First-principles data

With r2SCAN+rVV10, we obtain for polar orthorhombic (Pca21) ZrO2 with Ca on 3.12% of the cation sites and compensating vacancies on 1.56% of the O sites ((001) film at +3% biaxial strain, one quasi-random Zr31CaO63 cell, uniform polarization reversal with the polar and spacer layers swapping roles) (remark: this method missed its lab check; the path passes a structure below both polar states; real films switch at far lower fields) an intrinsic coercive field from the maximum slope of the switching path, forward of 25.6 MV/cm and an intrinsic Ec from the steepest slope of the path (backward) of 26.5 MV/cm. With r2SCAN+rVV10, we obtain for an Al atom (bonded to O and 2 C, and to O of the surface) of intact adsorbed AlMe2(OiPr) on amorphous Al2O3 with 7.2 OH per nm² (coverage 0.90 per nm²) (remark: one small patch, and a learned potential made the glass; the surface is metastable, as it has a lower form; a bond of the surface opens) a r(Al-O) of 1.89 Å, a minimum Al–C bond length of 1.96 Å, a longest Al–C bond length of 1.98 Å, a length of the Al-O bond to the substrate of 1.90 Å and a height relative to the topmost heavy atom of the surface before adsorption of 0.9 Å. With B3LYP-D4/C-PCM, we obtain for the third transition state in the aqueous cleavage of the Si-N bond of Si(NH2)2F-NHSiH3 (a cluster model of silicon nitride) by HF (6 further explicit waters, etchant at 1 mol/L, associative path; at this point: H transfer) a Si(central)–N(leaving) bond length of 1.782 Å and a modulus of the imaginary frequency ωi of 690 cm⁻¹. With optB88-vdW//rev-vdW-DF2, we obtain for Al(C2H5)Cp adsorbed on Al-terminated Al3Ta(110) (remark: the same calculation in rev-vdW-DF2 missed its lab check) a reaction energy of formation from solid aluminum, gaseous CH4 and gaseous H2 of 6.05 eV. With LDA, we obtain for anatase TiO2 ((112) film at +0.5% biaxial strain, space group C2/c, the ideal anatase cell's axes a ≤ b, single domain at 0 K and fixed strain) (remark: the same calculation in r2SCAN+rVV10 missed its lab check) a smallest principal component of the static permittivity tensor of 27.7, a second-largest eigenvalue of the total (electronic + ionic) dielectric tensor of 53.2 and a largest eigenvalue of the static dielectric tensor of 55.4. Calculations on [Cu(CH5N)(H2O)3]+ in aqueous media (roughly seesaw, singlet, ligand bound by 1 amine N; ligand, in any protonation state: methylamine) with ωB97M-V/SMD//B3LYP-D4 with no outer waters yield a q_IAO(Cu) of 0.71 e, an intrinsic atomic orbital charge on the methylamine ligand of 0.14 e, a mean q_IAO per H₂O ligand of 0.05 e and an IAO charge on the most positive H of 0.435 e. With r2SCAN-D4//ωB97X-D3(BJ), we obtain for the ionizing electron–RuBr2(CO)3 collision in the gas phase that yields the RuBr2(CO)2 cation, a neutral CO fragment and 2 free electrons (remark: not checked against measurements; a ground state's spin is unsure) a thermochemical reaction threshold ΔE(0 K) of 10.38 eV. With rev-vdW-DF2, we obtain for cyclo[CH(O)CHCH2CH2CHCH]* + O* → cyclo[CH(O)CHCH2CHCHCH]* + OH* on Ir(211) (remark: not checked against measurements) a surface reaction energy ΔE, each adsorbate in its own cell of -0.47 eV.